Calculated properties

According to RPBE ΔSCF on r2SCAN+rVV10 geometries, a C atom (bonded to 3 H and N; one of 6 alike) of intact adsorbed SiH(NMe2)3 on pristine Cu(111) (at a coverage of 1.14/nm²) (remark: not checked against measurements) has a core-level C 1s binding-energy shift (relative to C bonded to 3 H and N in gaseous SiH(NMe2)3, after adding the adsorbate-free surface's work function) of -0.81 eV.
At the transition-state theory on rev-vdW-DF2//r2SCAN+rVV10 level, the reaction O-H* + Ru(C6H6)(chd) → O-Ru(C6H6)(chd·H)* (Ru(C6H6)(chd) = (benzene)(1,3-cyclohexadiene)ruthenium) on OH-terminated amorphous Al₂O₃ (7.2 OH nm⁻²) (1.11 nm² periodic slab, gas held at 10 Pa) (remark: this method missed its lab check on sticking probabilities; a lower path may exist; one patch of a glass that a learned potential made; other bonds change too; the slab has a lower form) shows a log10 of the reverse rate constant in s⁻¹ (250 °C) of 5.9.
According to r2SCAN+rVV10, the reaction Hf(NEtMe)4 → C12H31HfN4* + H* (by C-H scission; Hf(NEtMe)4 = tetrakis(ethylmethylamido)hafnium) at a full inhibitor layer of acetic acid (bound by AcOH → C2H3O2* + ½ H2; 7.6 per nm²), less one molecule per cell, on bare Ru(0001) surface (surface cell area 1.57 nm²) has a Bader charge of the reacting Ru atom at the transition state of 0.15 e, a Bader charge of the reacting C atom at the transition state of -0.21 e and a Bader charge of the reacting H atom at the transition state of -0.11 e.
According to r2SCAN+rVV10, NF₃ adsorption on the pristine TiN(111) slab with Ti termination (coverage 1.08 per nm², reacted: split into N (on Ti) and 3 × F (on Ti), 3 F-N bonds opened) (remark: this method missed its lab check; the slab's magnetism is unchecked; the slab's magnetism is probably much exaggerated; other products may be lower) has a reactive adsorption energy from the gas (negative if exothermic) of -17.80 eV.
According to HSE06-D3(BJ)//r2SCAN+rVV10 with a CCSD(T) cluster correction, the etch step (*O)2SiF2 + HF(g) + HF(g) → (*O)SiF3 + *OH + HF(g) (HF breaking the Si-O back bond, with a second HF as the proton's relay; once the site has reacted with 1 HF) on amorphous SiO₂ terminated with free OH groups at 1.4 per nm² (at the Si atom initially bonded to two F (1.58, 1.58 Å) and two O (1.59, 1.60 Å), 1.60 Å bond cleaved, 1.45 nm² surface cell) (remark: r2SCAN+rVV10 missed its lab check on barriers; one patch of a glass that a learned potential made; one site of one small amorphous model; the surface is metastable, as it has a lower form) has a transition-state energy (relative to the separated reactants) of 0.09 eV and a reverse barrier (from the adsorbed products) of 0.87 eV.
At the B2GP-PLYP-D3(BJ)//ωB97X-D3(BJ) level, the gas-phase dissociative electron attachment e⁻ + AlMe2(CH2tBu) → AlMe2 + CH2tBu⁻ (remark: not checked against measurements) shows a thermochemical threshold energy at 0 K of 3.29 eV.
According to rev-vdW-DF2, HF adsorbed on Si-terminated NbSi2(10-12) has a zero-point energy change on adsorption of 0.03 eV, a net Bader charge on the adsorbate of -0.09 e, a work function change on adsorption (one adsorbate per 1.53 nm²) of 0.32 eV and a highest harmonic wavenumber of the adsorbate of 3528 cm-1.
According to binary-encounter-Bethe (BEB) theory on Hartree-Fock orbitals with an ωB97M-V threshold, gaseous ZrCl4(NCMe) (name: (acetonitrile)tetrachlorozirconium) (remark: not checked against measurements; Hartree-Fock's electronic state may differ from DFT's) has a total electron-impact ionization cross section at 100 eV of 21.2 Å², a total electron-impact ionization cross section at 200 eV of 16.7 Å², a total electron-impact ionization cross section at 500 eV of 9.70 Å² and a total electron-impact ionization cross section at 1000 eV of 5.86 Å².
According to CCSD(T)//ωB97X-D3(BJ), the gas-phase dissociative electron attachment e⁻ + SiMe3(OMe) → SiMe2(OMe)⁻ + CH3 (remark: not checked against measurements) has a thermochemical threshold energy at 0 K of 2.98 eV.
At the rev-vdW-DF2 level, CH₃N(CH₂)CH₂(a) → CH₃N(CH)CH₂(a) + H(a) on the Mo(110) facet (remark: not checked against measurements) shows a reaction energy (each species adsorbed separately) of -0.39 eV.
According to r²SCAN, a-Ga₂O₃ with interstitial O (at the position where it settles into a peroxide moiety at charge 0, one O bridging Ga atoms at 1.86 and 2.16 Å, the other bridging Ga atoms at 1.90 and 2.16 Å) (remark: a learned potential made the glass; not checked against measurements, and a related check on crystals missed; a single hole may be bound too weakly; one site in one model) has a transition level below conduction band (0/-1) of 0.57 eV, a transition level below conduction band (-1/-2) of 1.50 eV, a transition level above valence band (0/-1) of 1.95 eV and a transition level above valence band (-1/-2) of 1.02 eV.
At the transition-state theory on optB88-vdW//r2SCAN+rVV10 (no better than guessing on published processes) level, the initial uptake of tricarbonyl(trimethylenemethane)ruthenium after the inhibitor 3-hexyne (100 Pa; a layer with a one-molecule gap in each cell wherever it stays) on pair of bare Ru(0001) and, as its reference, amorphous Al₂O₃ with 7.2 OH/nm² (precursor supplied at 10 Pa) (remark: r2SCAN+rVV10 missed its lab check on sticking probabilities; first steps on ideal surfaces, not a film's selectivity; one patch of a glass that a learned potential made; the limits are for a further step that takes 1 s or no time; the slab has a lower form; this approach missed its lab check on selectivity; uptake on Ru(0001) is rough) shows a lower limit of log10 of the uptake rate on Ru(0001) over that on Al2O3 (150 °C) of -8.5, a lower limit of log10 of the uptake rate on Ru(0001) over that on Al2O3 (250 °C) of -6.8, a lower limit of log10 of the uptake rate on Ru(0001) over that on Al2O3 (350 °C) of -5.6, a upper limit of log10 of the uptake rate on Ru(0001) over that on Al2O3 (150 °C) of -5.2, a upper limit of log10 of the uptake rate on Ru(0001) over that on Al2O3 (250 °C) of -4.1 and a upper limit of log10 of the uptake rate on Ru(0001) over that on Al2O3 (350 °C) of -2.4.
According to r²SCAN, an O atom (bonded to 1 In and 3 Zn; 3.94 Å from the defect) at interstitial H (charge +1; as a hydroxyl; nearest metals Zn at 2.5 Å, In at 2.6 Å, In at 2.7 Å, In at 3.1 Å and Ga at 3.2 Å) in amorphous phase of In-Ga-Zn-O with 5:1:6 cation stoichiometry (remark: such values missed their lab check; a learned potential made the glass) has a quadrupole coupling C_Q of ¹⁷O of 2.23 MHz and a field-gradient asymmetry η of 0.26.
According to LAK on r2SCAN geometries, an In atom (bonded to 6 O at 2.05 to 2.47 Å) in amorphous In-Ga-Zn oxide (In:Ga:Zn = 3:1:1) (defect-free, quenched sample 4) (remark: such values missed their lab check, which had only other elements; a learned potential made the glass) has a quadrupole coupling C_Q of ¹¹⁵In of 201 MHz.
According to rev-vdW-DF2, WCl₅ on a distorted clean cubic TaN(100) surface (molecular adsorbate, areal density 0.65 nm⁻²) (remark: the thin slab distorts; the surface is metastable, as it has a lower form) has a shortest bond from adsorbate W to surface Ta of 2.74 Å.
At the transition-state theory on HSE06-D3(BJ)//r2SCAN+rVV10 level, the reaction N-H* + Ru(EtCp)(dmpd) → N-Ru(dmpd)* + EtCpH (Ru(EtCp)(dmpd) = (2,4-dimethylpentadienyl)(ethylcyclopentadienyl)ruthenium) at a full inhibitor layer of butanal (bound by butanal → C4H8O*; 0.9 per nm²) on a-Si₃N₄ with an areal density of 4.3 per nm² for NH₂ and 4.3 per nm² for NH (1.16 nm² periodic slab, gas held at 10 Pa) (remark: not checked against measurements; crowded by its periodic images; its edge-sharing tetrahedra may be unusually reactive; one patch of a glass that a learned potential made; the slab has a lower form; with estimated vibrations) shows a log10 of the rate constant of the reaction from the adsorbed state in s⁻¹ (250 °C) of -8.8.
At the GGA-PBEsol level, rock-salt MgO with 5 Be for Mg in 16 formula units (one quasi-random cell, stress-free, space group P1, pseudocubic axes a ≤ b ≤ c) (remark: the same calculation in r2SCAN+rVV10 missed its lab check) shows a soft-mode frequency along a of 126 cm-1, a soft-mode frequency along b of 187 cm-1, a soft-mode frequency along c of 220 cm-1, a soft-mode share of the ionic permittivity along a of 0.37, a soft-mode share of the ionic permittivity along b of 0.13 and a soft-mode share of the ionic permittivity along c of 0.11.
At the r2SCAN+rVV10 level, Hf(NEtMe)4 adsorbed on bare monoclinic HfO2(-111) (molecular adsorbate, areal density 0.76 nm⁻²) shows a deformation energy of the surface of 1.44 eV, a deformation energy of the adsorbate of 2.79 eV, an interaction energy of the deformed adsorbate and surface of -7.98 eV and a nonlocal dispersion term of the adsorption energy of -1.36 eV.
At the r2SCAN+rVV10 level, the reaction Al* + 3 F* + 2 SiCl4(g) → Al vacancy + AlFCl2(g) + 2 SiFCl3(g) at a top Al atom (originally bonded to 5 F) on (011̄2) surface of α-AlF₃ at its pentacoordinate site (1.92 nm² supercell) (remark: this method missed its lab check on which materials etch) shows an overall reaction energy per atom removed of 5.04 eV.
According to rev-vdW-DF2, an ordered monolayer of the amine C18H39N (R-NH2 → RNH2*, R = octadecyl) on pristine W(110) (packing density 4.04 molecules/nm², 2 per supercell) (remark: not checked against measurements) has a reaction energy per molecule (from the uncoated surface and the gas, negative if favourable) of -2.61 eV, a reaction energy per area (from the uncoated surface and the gas, negative if favourable) of -10.5 eV/nm² and a work function of the uncoated surface of 5.07 eV.
According to scalar-relativistic r2SCAN, the V–Nb pair (neutral atoms, isolated) (for the lowest-energy unrestricted determinant found) has a net number of unpaired spins (0.6 Å apart) of 0.00, a net number of unpaired spins (0.7 Å apart) of 0.00, a net number of unpaired spins (0.8 Å apart) of 0.00, a net number of unpaired spins (0.9 Å apart) of 0.00, a net number of unpaired spins (1 Å apart) of 0.00 and a net number of unpaired spins (1.1 Å apart) of 0.00.
At the LDA level, perovskite CaTiO3 ((110) film clamped to the lattice of SrRuO3, space group Pna21, pseudocubic axes a ≤ b) (remark: the same calculation in PBEsol on the r2SCAN+rVV10 structure missed its lab check) shows an optical permittivity along a of 6.25, an optical permittivity along b of 6.25 and an optical permittivity along c of 5.89.
According to GGA-PBEsol, interstitial N at the coincidence interface of Al3Sc(111) with N-terminated TiN(111) (Γ = 1/0.87 atoms/nm², 1:4 interface supercell, twisted by 0°, TiN lattice strained -3.4% and -3.4%) (remark: the same calculation in r2SCAN missed its lab check; an idealized interface, with no sites tried inside the TiN; the conductor would break within itself first) has a Rice-Wang change in the work of separation per solute atom (negative if embrittling) (solute on the Al3Sc fracture surface) of -0.52 eV.
At the optB88-vdW//PBE0-D3(BJ) level, the gas-phase reaction SiH2F2 → SiHF + HF (remark: the same calculation in ωB97M-V missed its lab check on main-group barriers) shows an activation enthalpy at 298 K (one step) of 339.3 kJ/mol.